Computed values

According to r2SCAN, NbPd₆Ga (space group P4/mmm) has a Nb 4d contribution to N(EF) in states per eV per Nb atom of 0.47, a Pd 4d contribution to N(EF) in states per eV per Pd atom of 0.086, a Ga 4s contribution to N(EF) in states per eV per Ga atom of 0.019 and a Ga 4p contribution to N(EF) in states per eV per Ga atom of 0.33.
At the r2SCAN level, VRh₆Sb (space group P4/mmm) shows a V 3d contribution to N(EF) in states per eV per V atom of 0.61, a Rh 4d contribution to N(EF) in states per eV per Rh atom of 0.51, a Sb 5s contribution to N(EF) in states per eV per Sb atom of 0.014 and a Sb 5p contribution to N(EF) in states per eV per Sb atom of 0.17.
According to r2SCAN, Mo₆Fe₃NiN₂ (space group P2₁) has a Mo 4d contribution to N(EF) in states per eV per Mo atom of 0.55, a Fe 3d contribution to N(EF) in states per eV per Fe atom of 0.79, a Ni 3d contribution to N(EF) in states per eV per Ni atom of 0.55 and a N 2p contribution to N(EF) in states per eV per N atom of 0.068.
At the r²SCAN+rVV10 level, AgSb (space group Cmcm) shows an Ag 4d contribution to N(EF) in states per eV per Ag atom of 0.057, a Sb 5s contribution to N(EF) in states per eV per Sb atom of 0.048 and a Sb 5p contribution to N(EF) in states per eV per Sb atom of 0.52.
According to r2SCAN, Sr₇Al₁₀ (space group R3̄m) has a Sr 4d contribution to N(EF) in states per eV per Sr atom of 0.37 and an Al 3p contribution to N(EF) in states per eV per Al atom of 0.22.
According to r2SCAN, ScFe₂GeC (space group Cmcm) has a Sc 3d contribution to N(EF) in states per eV per Sc atom of 0.31, a Fe 3d contribution to N(EF) in states per eV per Fe atom of 0.46, a Ge 4s contribution to N(EF) in states per eV per Ge atom of 0.011, a Ge 4p contribution to N(EF) in states per eV per Ge atom of 0.16 and a C 2p contribution to N(EF) in states per eV per C atom of 0.13.
According to r2SCAN, NbMnP (space group P6̄2m) has a Nb 4d contribution to N(EF) in states per eV per Nb atom of 0.64, a Mn 3d contribution to N(EF) in states per eV per Mn atom of 0.51 and a P 3p contribution to N(EF) in states per eV per P atom of 0.069.
At the r2SCAN level, Ti₄V₃Co₅ (space group Amm2) shows a Ti 3d contribution to N(EF) in states per eV per Ti atom of 1.02, a V 3d contribution to N(EF) in states per eV per V atom of 0.85 and a Co 3d contribution to N(EF) in states per eV per Co atom of 0.69.
At the r2SCAN level, FeNi₉Cu₂ (space group P4/mmm) shows a Fe 3d contribution to N(EF) in states per eV per Fe atom of 0.35, a Ni 3d contribution to N(EF) in states per eV per Ni atom of 0.70 and a Cu 3d contribution to N(EF) in states per eV per Cu atom of 0.25.
At the r2SCAN level, BaPtSn₂Si (space group I4mm) shows a Ba 5d contribution to N(EF) in states per eV per Ba atom of 0.20, a Pt 5d contribution to N(EF) in states per eV per Pt atom of 0.19, a Sn 5s contribution to N(EF) in states per eV per Sn atom of 0.054, a Sn 5p contribution to N(EF) in states per eV per Sn atom of 0.26 and a Si 3p contribution to N(EF) in states per eV per Si atom of 0.36.
According to r2SCAN, LaY₂Ir₇Cu₂ (space group R3̄m) has a La 5d contribution to N(EF) in states per eV per La atom of 0.26, a La 4f contribution to N(EF) in states per eV per La atom of 0.047, an Y 4d contribution to N(EF) in states per eV per Y atom of 0.23, an Ir 5d contribution to N(EF) in states per eV per Ir atom of 0.78 and a Cu 3d contribution to N(EF) in states per eV per Cu atom of 0.20.
According to r2SCAN, CaPtSi₃ (space group I4mm) has a Ca 3d contribution to N(EF) in states per eV per Ca atom of 0.14, a Pt 5d contribution to N(EF) in states per eV per Pt atom of 0.17 and a Si 3p contribution to N(EF) in states per eV per Si atom of 0.26.
At the r2SCAN level, Pd₃ZnIn₃ (space group R3̄m) shows a Pd 4d contribution to N(EF) in states per eV per Pd atom of 0.24, a Zn 3d contribution to N(EF) in states per eV per Zn atom of 0.007, an In 5s contribution to N(EF) in states per eV per In atom of 0.088 and an In 5p contribution to N(EF) in states per eV per In atom of 0.43.
At the r2SCAN level, MgTi₄ (space group Immm) shows a Ti 3d contribution to N(EF) in states per eV per Ti atom of 0.84.
At the r2SCAN level, Zr₄Ru₅Al (space group P4/mmm) shows a Zr 4d contribution to N(EF) in states per eV per Zr atom of 0.19, a Ru 4d contribution to N(EF) in states per eV per Ru atom of 0.18 and an Al 3p contribution to N(EF) in states per eV per Al atom of 0.15.
At the r2SCAN level, Sc₂MgAu₄Zn (space group R3̄m) shows a Sc 3d contribution to N(EF) in states per eV per Sc atom of 0.95, an Au 5d contribution to N(EF) in states per eV per Au atom of 0.077 and a Zn 3d contribution to N(EF) in states per eV per Zn atom of 0.006.
According to r2SCAN, Ba₃Al₂Sn₂ (space group Immm) has a Ba 5d contribution to N(EF) in states per eV per Ba atom of 0.49, an Al 3p contribution to N(EF) in states per eV per Al atom of 0.24, a Sn 5s contribution to N(EF) in states per eV per Sn atom of 0.005 and a Sn 5p contribution to N(EF) in states per eV per Sn atom of 0.14.
According to r2SCAN, Y₃Pt₂Ge₄ (space group C2/m) has an Y 4d contribution to N(EF) in states per eV per Y atom of 0.51, a Pt 5d contribution to N(EF) in states per eV per Pt atom of 0.23, a Ge 4s contribution to N(EF) in states per eV per Ge atom of 0.017 and a Ge 4p contribution to N(EF) in states per eV per Ge atom of 0.27.
At the r2SCAN level, Sc5MgAu4 (space group P4/mmm) shows a Sc 3d contribution to N(EF) in states per eV per Sc atom of 0.92 and an Au 5d contribution to N(EF) in states per eV per Au atom of 0.10.
According to r2SCAN, CsCl-type YbMg has an Yb 5d contribution to N(EF) in states per eV per Yb atom of 1.00 and an Yb 4f contribution to N(EF) in states per eV per Yb atom of 0.87.
According to r2SCAN, NdCuAl₃ (space group I4mm) has a Nd 5d contribution to N(EF) in states per eV per Nd atom of 0.50, a Cu 3d contribution to N(EF) in states per eV per Cu atom of 0.058 and an Al 3p contribution to N(EF) in states per eV per Al atom of 0.17.
According to r2SCAN, Fe9Rh7 (space group Pm-3m) has a Fe 3d contribution to N(EF) in states per eV per Fe atom of 0.81 and a Rh 4d contribution to N(EF) in states per eV per Rh atom of 0.22.
According to r2SCAN, Ti₅MnIr₄ (space group P4/mmm) has a Ti 3d contribution to N(EF) in states per eV per Ti atom of 0.68, a Mn 3d contribution to N(EF) in states per eV per Mn atom of 0.14 and an Ir 5d contribution to N(EF) in states per eV per Ir atom of 0.20.
At the r2SCAN level, CuAgAl (space group C2/m) shows a Cu 3d contribution to N(EF) in states per eV per Cu atom of 0.073, an Ag 4d contribution to N(EF) in states per eV per Ag atom of 0.044 and an Al 3p contribution to N(EF) in states per eV per Al atom of 0.31.
According to r²SCAN+rVV10, Ca₂Bi₄Sb (space group I4/mmm) has a Ca 3d contribution to N(EF) in states per eV per Ca atom of 0.24, a Bi 6s contribution to N(EF) in states per eV per Bi atom of 0.036, a Bi 6p contribution to N(EF) in states per eV per Bi atom of 0.50, a Sb 5s contribution to N(EF) in states per eV per Sb atom of 0.065 and a Sb 5p contribution to N(EF) in states per eV per Sb atom of 0.51.
At the r2SCAN level, YAg6Al2 (space group P4/mmm) shows an Y 4d contribution to N(EF) in states per eV per Y atom of 1.10, an Ag 4d contribution to N(EF) in states per eV per Ag atom of 0.054 and an Al 3p contribution to N(EF) in states per eV per Al atom of 0.56.
According to r2SCAN, TiCoZn₂ (space group Pmmn) has a Ti 3d contribution to N(EF) in states per eV per Ti atom of 0.73, a Co 3d contribution to N(EF) in states per eV per Co atom of 0.52 and a Zn 3d contribution to N(EF) in states per eV per Zn atom of 0.011.
At the r2SCAN level, Sr₂ZnSi₃ (space group Fmmm) shows a Sr 4d contribution to N(EF) in states per eV per Sr atom of 0.67, a Zn 3d contribution to N(EF) in states per eV per Zn atom of 0.012 and a Si 3p contribution to N(EF) in states per eV per Si atom of 0.21.
At the r2SCAN level, Sr₂IrCuAl₄ (space group Amm2) shows a Sr 4d contribution to N(EF) in states per eV per Sr atom of 0.49, an Ir 5d contribution to N(EF) in states per eV per Ir atom of 0.40, a Cu 3d contribution to N(EF) in states per eV per Cu atom of 0.066 and an Al 3p contribution to N(EF) in states per eV per Al atom of 0.42.
At the r2SCAN level, SrSc₄O₆ (space group Cmcm) shows a Sr 4d contribution to N(EF) in states per eV per Sr atom of 0.085, a Sc 3d contribution to N(EF) in states per eV per Sc atom of 0.77 and an O 2p contribution to N(EF) in states per eV per O atom of 0.057.
At the r2SCAN level, Mg₅RhPt₄ (space group P4/mmm) shows a Rh 4d contribution to N(EF) in states per eV per Rh atom of 0.32 and a Pt 5d contribution to N(EF) in states per eV per Pt atom of 0.26.
At the r2SCAN level, PtCuAuZn (space group Pmmm) shows a Pt 5d contribution to N(EF) in states per eV per Pt atom of 0.14, a Cu 3d contribution to N(EF) in states per eV per Cu atom of 0.078, an Au 5d contribution to N(EF) in states per eV per Au atom of 0.039 and a Zn 3d contribution to N(EF) in states per eV per Zn atom of 0.006.